[PBEsol + spin-orbit coupling] Ir3Ge7-type Mo₃Sb₇: ħω_p = 2.0 eV, square root of the mean-square Fermi velocity = 0.18 ×10⁶ m/s, ω_log = 14 meV, λ-weighted rms phonon frequency √⟨ω²⟩ = 16 meV, electron-phonon coupling constant λ times mean square phonon energy = 240 meV², phonon energy at 50% of the integrated e-ph coupling strength λ = 14 meV
[r²SCAN + spin-orbit coupling] MgZn2(AsO4)2 in P21/c, holes: Seebeck coefficient (1e+18 cm⁻³ doping, 900 K) = 827 μV/K, Seebeck coefficient (1e+19 cm⁻³ doping, 900 K) = 629 μV/K, Seebeck coefficient (1e+20 cm⁻³ doping, 900 K) = 430 μV/K, Seebeck coefficient (1e+21 cm⁻³ doping, 900 K) = 230 μV/K
[DFT (r2SCAN)] D03 Ta₃W, calculated at 300 K: upper cut-off frequency enclosing 50% of the integrated spectral thermal conductivity κ(ω) = 112 cm^-1, upper cut-off frequency enclosing 90% of the integrated spectral thermal conductivity κ(ω) = 151 cm^-1
[DFT (r2SCAN)] yttrium cobalt silicide (YCoSi₂) in Cmcm: square root of the a-axis mean-square displacement of Y at 298 K = 0.071 Å, rms displacement of Y along the b axis at 298 K = 0.073 Å, root-mean-square displacement of yttrium along the c axis at 298 K = 0.072 Å, square root of the a-axis mean-square displacement of Co at 298 K = 0.080 Å, rms displacement of Co along the b axis at 298 K = 0.075 Å, root-mean-square displacement of cobalt along the c axis at 298 K = 0.076 Å
[DFT (r2SCAN)] lithium calcium hafnium fluoride (Li₂CaHfF₈) in I4̄: low-frequency dielectric constant = 7.5
[r²SCAN+U] Ba₂CrSbO₆ in Fm3̄m, calculated at 600 K: median MFP of heat-carrying phonons = 30 nm, median phonon group velocity (heat-carrying modes) = 3.4 km s⁻¹, median phonon lifetime (heat-carrying modes) = 6.3 ps
[DFT (r2SCAN)] SbO(AsO₄) in C2/c, calculated at 300 K: κL along a = 7.8 W/mK, κL,b = 7.6 W/mK, phonon thermal conductivity parallel to c = 12 W/mK
[r²SCAN+rVV10 and HSE06] cesium manganese phosphide (CsMnP) in P4/nmm: electronic part of the relative permittivity (εel) = 6.98, ionic dielectric constant ε_ion = 3.36, index of refraction = 2.64, birefringence = 0.403, normal-incidence reflectance below the band gap = 0.203, electronic contribution to the polarizability = 12.5 Å³ per formula unit
[hybrid DFT (HSE06)] erbium hydride (ErH₃) in P3̄c1, holes in the valence band: Seebeck coefficient (1e+18 cm⁻³ doping, 300 K) = 286 μV/K, Seebeck coefficient (1e+19 cm⁻³ doping, 300 K) = 165 μV/K, Seebeck coefficient (1e+20 cm⁻³ doping, 300 K) = 47 μV/K
[DFT (r2SCAN)] magnesium zinc nitride (Mg₂ZnN₂) in I4/mmm: cv at 298 K = 0.681 J g⁻¹ K⁻¹
[r²SCAN + spin-orbit coupling] YSiTe₃ in P3̄1m, conduction-band electrons (remark: The undoped crystal's own electrons and holes change the coefficient by 10 μV/K or more up to 10¹⁸ per cm³ at 900 K, and the second set's often at heavier doping and lower temperature too. Those values hang on the gap, and on giving electrons and holes the same relaxation time. r2SCAN usually makes a gap too narrow. HSE06 gives these bands a gap of 1.21 eV): Seebeck coefficient (1e+18 cm⁻³ doping, 300 K) = -496 μV/K, Seebeck coefficient (1e+19 cm⁻³ doping, 300 K) = -301 μV/K, Seebeck coefficient (1e+20 cm⁻³ doping, 300 K) = -134 μV/K, Seebeck coefficient (1e+21 cm⁻³ doping, 300 K) = -32 μV/K
[DFT (r2SCAN)] tantalum ruthenium arsenide (TaRuAs) in F4̄3m: vibrational free energy F_vib at T = 50 K = 34 meV/atom, vibrational free energy F_vib at T = 100 K = 31 meV/atom, vibrational free energy F_vib at T = 200 K = 15 meV/atom, vibrational free energy F_vib at T = 298 K = -11 meV/atom, vibrational free energy F_vib at T = 600 K = -136 meV/atom, vibrational free energy F_vib at T = 1000 K = -359 meV/atom